When electrons in HoBi2O4Cl [P4/mmm] is calculated with HSE06 hybrid DFT, the Seebeck coefficient at 600 K (doping 1e+18 per cm³) is -425 μV/K, the Seebeck coefficient at 600 K (doping 1e+19 per cm³) is -233 μV/K and the Seebeck coefficient at 600 K (doping 1e+20 per cm³) is -82 μV/K.
When electrons in CaB2O(OH)6·2H2O [P-1] is calculated with r2SCAN + spin-orbit coupling, the Seebeck coefficient at 600 K (doping 1e+18 per cm³) is -508 μV/K, the Seebeck coefficient at 600 K (doping 1e+19 per cm³) is -312 μV/K and the Seebeck coefficient at 600 K (doping 1e+20 per cm³) is -135 μV/K.